corundum (Al<sub>2</sub>O<sub>3</sub>), carbon-for-aluminum substitution, charge 0, spin 1/2, about C3 symmetry, nucleus: Al with 6 O at 1.86 to 1.96 Å, 5.72 Å from the atom with the most spin, mean of 3 alike | r²SCAN on HSE06 geometries | ²⁷Al C<sub>Q</sub> 1.75 MHz | ∫(ρ↑ − ρ↓) dV over the atom's Voronoi cell 0.001 electrons
wurtzite AlN in P63mc, O on N's site next to interstitial H, charge +1, spin 1/2, about Cs symmetry, nucleus: Al with 4 N at 1.88 to 1.90 Å, 3.96 Å from the atom with the most spin, mean of 2 alike | DD-PBE0 on HSE06 geometries (remark: this charge is never the stable one; the sign means little, as η is near 1) | ²⁷Al C<sub>Q</sub> 2.00 MHz